Computed values

Within r²SCAN+rVV10, a free-standing (001) slab of polar orthorhombic (Pca21) HfO₂ with 6 cation layers (silicon substituted for hafnium in the surface cation layer on the positive polar side, 1 per 52 Å² (1×2) cell, each cell with 2 OH⁻ added on the positive side and 2 H⁺ on the negative, polar axis along c) (remark: this method missed its lab check) is found to have a Si segregation energy relative to the slab centre (negative if favourable) of -1.424 eV per Si.